{"formula": "Ga on Si's site near the interface of amorphous SiO₂ on amorphous InGaZnO₄ (model 2)", "case": "layer: amorphous SiO₂, distance from interface 1: 5.7 Å, bonded atoms: 4 O", "xc": "HSE", "remark": "one site in one model; shallow levels aren't counted", "thermodynamically stable charge state with EF at the valence band maximum of amorphous InGaZnO₄ [e]": 0.00, "defect charge state with the Fermi level at the conduction band edge of amorphous InGaZnO₄ [e]": -1}
{"formula": "N-decorated O vacancy near the interface of amorphous Al₂O₃ on amorphous InGaZnO₄", "case": "at a depth of 1.4 Å in amorphous Al₂O₃ from interface 2", "xc": "HSE", "remark": "one site in one model; shallow levels aren't counted; the passivant doesn't stay bonded at the defect; includes a wider rearrangement of the stack; a more oxidized form may be more stable; a charge that is stable in HSE06 wasn't tried in r2SCAN", "thermodynamically stable charge state with EF at the valence band maximum of amorphous InGaZnO₄ [e]": 5}